DFT results

According to r2SCAN ΔSCF, an O atom (of a hydroxyl; neighbours Zn at 1.88 Å (which has 4 O), Zn at 1.90 Å (3 O); H at 0.973 Å; 0.97 Å from the defect) at interstitial H (charge -1; as a hydroxyl; nearest metals Zn at 2.4 Å, Zn at 2.4 Å, Ga at 2.5 Å, Zn at 2.9 Å and Zn at 3.1 Å) in a-GaZnO (Ga:Zn = 1:2) (remark: a learned potential made the glass; metals trap two of the electrons, and in HSE06 such forms are almost never as stable as charge +1; includes a lasting rearrangement of the glass; without the cell's charged background, about 0.2 eV higher per unit of positive charge) has an O 1s core-level binding energy shift relative to the O average in the defect-free film of 0.68 eV.
At the rev-vdW-DF2 on r2SCAN+rVV10 geometries level, 1T-TiS₂ monolayer, free-standing, with adjacent upper-face and lower-face S vacancies at minimum separation and one Ca atom (remark: not checked against measurements; the empty opening is metastable; the highest hop lies on one face, not in the crossing; assumes that the spin changes freely) shows an energy barrier for passing through the monolayer from the landing site of 1.50 eV.
At the HSE06 level, a Zn dopant on a Ga site complexed with a Ca dopant on a Ga site in hexagonal GaN (charge -1, spin 1/2, about Cs symmetry, nucleus: N with 4 Ga at 1.93 to 1.96 Å, 2.9 Å from the atom with the most spin, mean of 2 alike) shows an isotropic hyperfine parameter A_iso of ¹⁴N of 3.61 MHz, a ¹⁴N anisotropic hyperfine constant b (A∥ = a + 2b) of 2.40 MHz, a ¹⁴N NQCC of 0.22 MHz, an electric field gradient asymmetry parameter of 0.30, a site spin magnetisation (Voronoi-cell integration) of 0.041 electrons and a s-projected spin magnetization within the atom's PAW sphere of 0.002 electrons.
According to r2SCAN+rVV10, non-polar orthorhombic (Pbcn) Hf0.5Zr0.5O2 with Y on 6.25% of the cation sites and Ta on 6.25% of the cation sites (clamped to the polar phase's (001) plane at -2% biaxial strain, in its own lowest orientation, one quasi-random Hf14Zr14Y2Ta2O64 cell) (remark: not checked against measurements) has a relative energy (polar Pca2_1 film = 0) of 44.6 meV per formula unit.